NaSc₂NbO₆ (R3) was studied in G0W0+BSE, where its binding energy E_bind of the lowest momentum-direct exciton equals 1.148 eV, its lowest bright exciton energy equals 5.207 eV and its refractive index at 589 nm including excitonic effects equals 2.094.
Cs₂Se₂O₅ (P1) was studied in HSE06+BSE, where its binding energy E_bind of the lowest momentum-direct exciton equals 2.457 eV, its lowest bright exciton energy equals 2.751 eV and its refractive index at 589 nm including excitonic effects equals 1.764.